Relaxed structures from a DFT study of SiCl2SiCl3 adsorbed on Si-terminated Mo5Si3(110)

They can include metastable forms and reference structures, such as a clean host or a free molecule. Learned potentials proposed many of the starting structures, and made any amorphous part.

A slab (Cl5Mo30Si26), relaxed in rev-vdW-DF2 with the first 21 atoms held:
61
Lattice="10.0396 0 0 -0.743 10.012 0 0 0 25" pbc="T T F"
Si 9.141 0.834 6
Si 7.344 2.503 6
Si 5.547 4.172 6
Si 3.75 5.84 6
Si 1.953 7.509 6
Si 0.156 9.178 6
Mo 6.842 0.161 7.01
Mo 1.4 1.508 7.01
Mo 3.248 3.498 7.01
Mo 7.846 4.845 7.01
Mo -0.346 6.835 7.01
Mo 4.251 8.183 7.01
Si 4.121 0.834 7.129
Si 0.527 4.172 7.129
Si 6.973 7.509 7.129
Mo 8.93 2.409 8.058
Mo 5.758 2.597 8.058
Mo 5.335 5.746 8.058
Mo 2.164 5.935 8.058
Mo 1.741 9.083 8.058
Mo 8.61 9.272 8.058
Mo 5.012 0.004 9.445
Si 0.755 0.849 9.389
Si 7.467 0.847 9.384
Mo 1.412 3.349 9.437
Si 3.883 4.159 9.377
Si 7.215 4.152 9.383
Mo -0.361 4.994 9.402
Mo 7.853 6.68 9.402
Si 0.278 7.512 9.376
Si 3.621 7.511 9.371
Mo 6.086 8.338 9.426
Mo 3.227 1.66 9.452
Mo 5.312 5.775 10.724
Mo 2.17 5.916 10.732
Mo 1.76 9.104 10.742
Mo 8.588 9.272 10.743
Mo 8.942 2.393 10.773
Mo 5.734 2.567 10.773
Mo 7.831 4.849 11.714
Mo -0.358 6.823 11.709
Mo 6.881 0.09 11.793
Si 4.123 0.816 11.817
Mo 1.394 1.546 11.817
Mo 3.185 3.536 11.804
Si 0.448 4.229 11.781
Si 7.04 7.437 11.771
Mo 4.287 8.152 11.794
Si 5.544 4.237 12.723
Si 9.153 0.807 12.822
Si 3.725 5.852 12.814
Si 1.926 7.499 12.752
Si 0.148 9.159 12.758
Si 7.322 2.523 12.87
Cl 5.206 9.113 13.915
Cl 2.418 2.54 13.982
Si 4.291 0.959 14.205
Si 6.201 2.249 14.951
Cl 2.516 9.868 15.648
Cl 5.658 3.923 16.066
Cl 7.274 1.069 16.289

A slab (Cl5Mo30Si26), relaxed in rev-vdW-DF2 with the first 21 atoms held:
61
Lattice="10.0396 0 0 -0.743 10.012 0 0 0 25" pbc="T T F"
Si 9.141 0.834 6
Si 7.344 2.503 6
Si 5.547 4.172 6
Si 3.75 5.84 6
Si 1.953 7.509 6
Si 0.156 9.178 6
Mo 6.842 0.161 7.01
Mo 1.4 1.508 7.01
Mo 3.248 3.498 7.01
Mo 7.846 4.845 7.01
Mo -0.346 6.835 7.01
Mo 4.251 8.183 7.01
Si 4.121 0.834 7.129
Si 0.527 4.172 7.129
Si 6.973 7.509 7.129
Mo 8.93 2.409 8.058
Mo 5.758 2.597 8.058
Mo 5.335 5.746 8.058
Mo 2.164 5.935 8.058
Mo 1.741 9.083 8.058
Mo 8.61 9.272 8.058
Mo 5.01 0.018 9.425
Si 0.777 0.83 9.375
Si 7.473 0.831 9.38
Mo 3.245 1.661 9.423
Mo 1.411 3.356 9.418
Si 3.87 4.18 9.378
Si 7.232 4.186 9.391
Si 0.268 7.496 9.411
Si 3.624 7.51 9.376
Mo 6.097 8.33 9.426
Mo -0.357 4.998 9.452
Mo 7.862 6.689 9.453
Mo 8.944 2.428 10.72
Mo 5.764 2.601 10.72
Mo 5.365 5.761 10.72
Mo 2.122 5.946 10.743
Mo 1.759 9.102 10.698
Mo 8.621 9.232 10.747
Mo 6.848 0.142 11.735
Mo 1.427 1.561 11.711
Mo 3.234 3.505 11.728
Mo 4.3 8.211 11.714
Si 4.13 0.845 11.832
Si 0.534 4.171 11.813
Si 6.976 7.502 11.83
Mo 7.837 4.797 11.897
Mo -0.321 6.879 11.943
Si 9.162 0.84 12.722
Si 5.494 4.173 12.749
Si 3.749 5.859 12.717
Si 7.334 2.441 12.759
Si 2.04 7.592 12.762
Si 0.238 9.28 12.76
Si 8.384 4.881 14.302
Cl 9.483 6.764 14.572
Cl 9.722 3.539 15.234
Cl 5.62 6.815 15.596
Si 6.821 5.186 16.044
Cl 5.601 3.527 16.245
Cl 7.718 5.547 17.855
